At the r²SCAN+rVV10 level, Na$_{2}$SiO$_{2}$(OH)$_{2}$·4H$_{2}$O [#2] shows an energy separation between the two highest valence bands of 0.00 eV. According to r²SCAN+rVV10, K$_{2}$CrP$_{2}$S$_{7}$ [#12] has a potassium electric field gradient (V$_{zz}$) of 0.54 ×10²¹ V/m², an EFG asymmetry parameter η at the K site of 0.35, a magnitude of the K quadrupole coupling constant of 0.792 MHz, a highest nuclear quadrupole resonance frequency of potassium of 0.404 MHz, a chromium electric field gradient (V$_{zz}$) of -3.05 ×10²¹ V/m² and an EFG asymmetry parameter η at the Cr site of 0.18. At the r2SCAN level, Mg2Ir3Sn [P-3m1] shows a bulk modulus of 185 GPa. At the r2SCAN level, Zr$_{6}$Ru$_{5}$Zn [#71] shows a C$_{abs}$/V of a small sphere in water (400–700 nm) of 11 μm²/μm³ and a C$_{abs}$/V of a small sphere in water (700–1350 nm) of 4.6 μm²/μm³. According to HSE06, CuMnCl$_{4}$ [#10] has a theoretical band-gap energy of 0.98 eV. At the r2SCAN level, PbCd$_{2}$F$_{6}$ [#12] shows a closest Cd–F contact distance of 2.17 Å and a closest Pb–F contact distance of 2.47 Å. At the r2SCAN level, Ta$_{6}$W [#12] shows a reflectivity at 450 nm of 45 %, a reflectivity at 550 nm of 44 %, a reflectivity at 633 nm of 47 % and a reflectivity at 650 nm of 49 %. According to r²SCAN+rVV10, Rb$_{3}$PaU$_{2}$As$_{6}$ [#12] has a U-projected spin moment magnitude from a calculation with spin-orbit coupling of 1.48 μ_B. According to r2SCAN, BaSrZn4 [Imm2] has an interband ε$_{2}$ at 0.5 eV of 85, an interband ε$_{2}$ at 0.75 eV of 56, an interband ε$_{2}$ at 1 eV of 32, an interband ε$_{2}$ at 1.25 eV of 20, an interband ε$_{2}$ at 1.5 eV of 16 and an interband ε$_{2}$ at 2 eV of 20. At the r²SCAN+SOC level, ilmenite-type MgSiO$_{3}$ shows a spin splitting ΔE$_{VB}$ of 0.00 meV, a spin-splitting parameter α of the valence band of 0.00 eV Å, a conduction band spin-splitting energy of 0.00 meV and a k-linear conduction-band spin-splitting coefficient of 0.00 eV Å. At the r2SCAN level, Sc$_{5}$Pd$_{2}$As [#140] shows an interband ε$_{2}$ at 0.5 eV of 63, an interband ε$_{2}$ at 0.75 eV of 56, an interband ε$_{2}$ at 1 eV of 41, an interband ε$_{2}$ at 1.25 eV of 30, an interband ε$_{2}$ at 1.5 eV of 22 and an interband ε$_{2}$ at 2 eV of 11. According to r²SCAN+rVV10, CsRbNaBP$_{2}$ [#12] has a V/N of 30.1 Å3/atom. According to r2SCAN, La$_{3}$CuAu [#63] has an average La Bader charge of 0.99 e, an average Cu Bader charge of -1.21 e and an average Au Bader charge of -1.76 e. According to r2SCAN, Hf$_{4}$BN$_{2}$ [#63] has a CIELAB lightness of 75, an a* value of 3, a CIE 1976 b* coordinate of 8 and a colour coordinate C* (CIELAB) of 8. According to r²SCAN shifted to the HSE06 gap, BaZnSiO4 [P63] has a refractive index perpendicular to the c axis at 589 nm of 1.72 and a refractive index n in the crystallographic c direction at λ = 589 nm of 1.71. At the r2SCAN level, Ta$_{3}$Co$_{8}$Al [#156] shows a distance between nearest cobalt atoms of 2.31 Å, a closest Co–Al contact distance of 2.72 Å and a closest Ta–Co contact distance of 2.77 Å.